Simulation summary

Calculations on an aluminum monovacancy (V_Al) in θ-Al2O3 (on the Al site with 4 O neighbours at a mean 1.77 Å, net spin 3 μB at charge 0 and 2 μB at charge -1) with r2SCAN meta-GGA (remark: the spin is unsure; such energies were too low in their lab check) yield an Eem for electron capture at q = 0 (vertical, if radiative) of 4.09 eV and an E_abs for hole photoemission to the valence band from q = 0 (vertical) of 1.48 eV.

With r2SCAN ΔSCF on r2SCAN+rVV10 geometries, we obtain for a Ge atom (in GeI2; bonded to 2 I, and to 2 O of the surface) of the adsorbed product of the step O-H* + O-GeI3* → (O)2GeI2* + HI (earlier: GeI4 binds at O-H and loses I as HI) on amorphous SiO2 with a surface OH density of 4.1 nm⁻² (coverage 0.69 per nm²) (remark: not checked against measurements; one small patch, and a learned potential made the glass; the surface is metastable, as it has a lower form; a 3p hole stands in for the 3d one; the product may have lower forms) an EB(Ge 3d5/2) − EB(Ge 3d5/2 of Ge bonded to 4 I in gas-phase GeI4) of 0.24 eV, an initial-state component of the Ge 3d5/2 binding energy shift with respect to Ge coordinated by 4 I atoms in gaseous GeI4 of 0.37 eV and a screening contribution to the Ge 3d5/2 binding energy shift with respect to Ge bound to 4 I atoms in gaseous GeI4 of -0.13 eV.

With ωB97M-V//ωB97X-D3(BJ), we obtain for the gas-phase dissociation Pt(OH)(hfac)⁻ → Pt(OH)⁻ + hfac (hfac: hexafluoroacetylacetonato) (remark: not checked against measurements) a fragmentation energy at 0 K of 4.43 eV.

With harmonic transition-state theory on optB88-vdW//rev-vdW-DF2, we obtain for the reaction CH3N* → CH3* + N* on Al-terminated NiAl(100) (remark: the same calculation in rev-vdW-DF2 missed its lab check on barriers) a log10 of the rate constant of the forward reaction in s⁻¹ at 200 °C of -3.3, a log10 of the rate constant of the forward reaction in s⁻¹ at 300 °C of -0.2, a log10 of the rate constant of the forward reaction in s⁻¹ at 400 °C of 2.0 and a log10 of the site-normalized backward rate constant in s⁻¹ at unit coverages, 300 °C of -10.0.